First-principles data

- Zn₄Se₃Te in Amm2, No. 38, Sb atom occupying a Te lattice site, 1 in every 4 substituted: r²SCAN+D4 (remark: doubtful) substitution energy E_sub 1.74 eV
- CdIn₂SnO₆ in R3, No. 146, Si atom occupying an In lattice site (site 1 of 2), 1 in every 6 substituted: r²SCAN+SOC (remark: doubtful: it includes the strain energy of another functional's geometry) substitution energy E_sub -0.62 eV
- Zr₅SnGe₂ in Fmmm, No. 69, Sb atom occupying a Ge lattice site, 1 in every 8 substituted: r²SCAN+SOC substitution energy E_sub 0.32 eV
- Ta3V2CN4 in P-6m2, Ti substituting for Ta (site 1 of 2), 1 in 12: DFT-PBEsol substitution energy E_sub -0.46 eV
- Y₂AgSn in P4/mmm, No. 123, Cu atom occupying an Ag lattice site, 1 in every 8 substituted: DFT-PBEsol substitution energy E_sub 0.42 eV
- Na₂LaO₆I in R3̄, No. 148, Cl atom occupying an O lattice site, 1 in every 18 substituted: mBEEF (remark: doubtful: it includes the strain energy of another functional's geometry) substitution energy E_sub 1.48 eV
- SbAsTe₃ in C2/m, No. 12, Pb atom occupying a Sb lattice site, 1 in every 6 substituted: r²SCAN+D3(BJ) substitution energy E_sub -0.20 eV
- Hf₂TiNi₄Si₄ in Immm, No. 71, Co atom occupying a Ni lattice site, 1 in every 12 substituted: DFT-PBEsol substitution energy E_sub 0.08 eV